1. trigonal Sn2Ge9Si (No. 156), In substitutional on Ge (site 7 of 9), 1 out of 36: DFT-LDA (remark: doubtful: it includes the strain energy of another functional's geometry) substitution energy E_sub 0.44 eV
2. orthorhombic HfInCuSe4 (No. 74), Cd substitutional on Cu, 1 out of 4: r2SCAN meta-GGA substitution energy E_sub -0.25 eV
3. tetragonal Ga2ZnS4 (No. 111), P substitutional on S, 1 out of 16: r2SCAN meta-GGA substitution energy E_sub 2.02 eV
4. trigonal ordered WVS3.5Se0.5 (No. 156), As substitutional on S (site 6 of 7), 1 out of 21: rVV10 substitution energy E_sub 2.00 eV
5. ScTi2Ru3 (P4/mmm), Pt substituting for Ru (next to 6 Ru and 8 Ti), 1 in 12: DFT (PBEsol) substitution energy E_sub -0.70 eV
6. tetragonal CuPd6Pt (No. 123), Ag substitutional on Cu, 1 out of 4: SevenNet-0 (machine-learned potential) substitution energy E_sub 0.29 eV
7. orthorhombic Rh4YCaGe4 (No. 65), Ir substitutional on Rh, 1 out of 12: DFT (PBEsol) substitution energy E_sub 0.35 eV
8. rhombohedral IrCa4O6 (No. 167), Mg substitutional on Ca (6-fold site), 1 out of 16: SevenNet-l3i5 (machine-learned potential) substitution energy E_sub 0.68 eV